Crystal  Symmetry  System  Theory  Remark  Isotropic component of the germanium-73 hyperfine tensor [MHz]  ⁷³Ge dipolar hyperfine constant T (A∥ = a_iso + 2T) [MHz]
bixbyite Y2O3  -  Ge_Y–Ge_Y complex, charge -1, spin 1/2, on the Y site with 6 O at a mean 2.28 Å and the Y site with 6 O at a mean 2.28 Å, about C1 symmetry, nucleus: Ge with 3 O at 1.78 to 1.87 Å, part of the defect and with the most spin  HSE06  this charge is never the stable one; the isotropic part lacks core polarization  -789  -18.9
zinc-blende SiGe  -  point defect Mn_Si, an ordered alloy, charge -2, spin 5/2, about Td symmetry, nucleus: Ge with 3 Si at 2.37 Å and 1 Mn at 2.46 Å, 2.46 Å from the atom with the most spin, mean of 4 alike  DD-PBE0 on HSE06 geometries  the isotropic part lacks core polarization  4.45  -0.06
diamond-cubic Ge  Fd-3m  Sn on Ge's site next to interstitial H, at the measured lattice, charge 0, spin 1/2, about C3v symmetry, nucleus: Ge with 1 H at 1.64 Å, 3 Ge at 2.45 Å and 1 Sn at 2.84 Å, 2.84 Å from the atom with the most spin  HSE06  this charge is never the stable one; sensitive to the k-mesh; rough, as it's sensitive to the k-mesh; the isotropic part lacks core polarization  11.3  1.30
rutile GeO2  P42/mnm  Fe on Ge's site, charge -1, spin 5/2, about D2h symmetry, nucleus: Ge with 6 O at 1.83 to 1.92 Å, 3.44 Å from the atom with the most spin, mean of 4 alike  HSE06  the isotropic part lacks core polarization  -0.60  -0.10